Computed values

Sc2Te3 [P-1], V_Sc^0 (site 1 of 2), 30-atom cell by DFT-LDA → theoretical widest gap near the Fermi level 0.405 eV, theoretical gap between filled and empty levels 0.000 eV
Mg2Ge [P4/nmm], Al substituting for Mg (12-fold site), 1 in 16 by r2SCAN+SOC → density of states within about 0.4 eV of the Fermi level 0.227 states/eV per atom
MgCoO3 [R-3] by r2SCAN+rVV10 (remark: doubtful: it includes the strain energy of another functional's geometry) → energy of formation -1.89 eV/atom
Y2SbTe [P4/mmm], Bi_Sb, 1 in 8 by BEEF-vdW (remark: doubtful) → density of states within about 0.4 eV of the Fermi level 0.397 states/eV per atom
Ge4SeTe3 [Pm], Br_Se, 1 in 4 by HSE06 hybrid DFT (remark: doubtful: it includes the strain energy of another functional's geometry) → substitution energy 0.88 eV
AlGaTeSe4 [I-4] by MS-B86bl → mean electron mass 0.32 m_e
Pd4Pt2CoAl2 [Cm] by SOGGA (remark: doubtful: it includes the strain energy of another functional's geometry) → energy of mixing from Pd6CoAl2 and Pt6CoAl2 in the Fmmm structure -6.564 meV/atom
CaLa2In9 [P4/mmm] by TM → density of states within about 0.4 eV of the Fermi level 0.508 states/eV per atom
MgCdZn3Te5(100) [Imm2], 6.6 Å film by DFT (PBEsol) → ionization energy 5.19 eV
BeCu2SnTe4 [I-4], Bi_Te, 1 in 16 by r2SCAN meta-GGA → substitution energy 1.29 eV
HfZr7C4N [R3m] by HISS (remark: doubtful: the average over energy may be far from the value at the Fermi level itself, and can even change the other way) → density of states within about 0.4 eV of the Fermi level 0.256 states/eV per atom
RbSbO2 [C2/c], V_Sb^0, 32-atom cell by DFT-LDA → net spin moment of the cell 1 μB, largest spin moment on one atom 0.394 μB
Ta2TiPt2Se10 [Cm] by v2-sregTM → theoretical band gap 0.00 eV
CsTcCl6 [R-3m] by optPBE-vdW (remark: doubtful: the average over energy may be far from the value at the Fermi level itself, and can even change the other way) → density of states within about 0.4 eV of the Fermi level 0.909 states/eV per atom
Zr2CuAl5 [Pbam] by r2SCAN+SOC → density of states within about 0.4 eV of the Fermi level 0.250 states/eV per atom
K2YSbSe4 [P2/m] by r2SCAN meta-GGA → lattice constant a 7.326 Å, lattice constant b 4.199 Å, lattice constant c 7.978 Å
Rb2CdO2 [Pbcn], (001) surface, 12.6 Å film by r2SCAN meta-GGA → mean distance to the nearest neighbour 2.372 Å, distance between the film's outermost nuclei 11.88 Å, shortest distance between two atoms 2.040 Å
Sn2Si6C7Ge [R3m], Ge_C^0 (site 7 of 7), 48-atom cell by DFT (PBEsol) → density of states within about 0.4 eV of the Fermi level 0.114 states/eV per atom
Li5HF4 [R-3m], Cl substituting for F (site 1 of 2), 1 in 16 by r2SCAN meta-GGA → lattice constant a 2.884 Å, lattice constant c 35.31 Å, mean distance from the doped site to its 6 nearest neighbours 2.215 Å, change in volume per atom 6.232 %
Mn6N [C2/m], neutral Mn-on-N antisite, 28-atom cell by SOGGA → density of states within about 0.4 eV of the Fermi level 1.156 states/eV per atom
NbMo4Cr [P4/mmm], (101) surface, 11.8 Å film by r2SCAN meta-GGA → density of states within about 0.2 eV of the Fermi level 0.748 states/eV per atom
Sc4AgZn2Al [R-3m] by r2SCAN meta-GGA → density of states within about 0.2 eV of the Fermi level 0.653 states/eV per atom
Ba2MgAu6Al, (11-20) film, about 10 Å thick (on the ordered crystal's own axes), with Ag for the outermost Au by r2SCAN meta-GGA → density of states within about 0.2 eV of the Fermi level 0.428 states/eV per atom
Pt2PdSi4 [R-3m], Ag substituting for Pt, 1 in 8 by HSE12s → density of states within about 0.4 eV of the Fermi level 0.259 states/eV per atom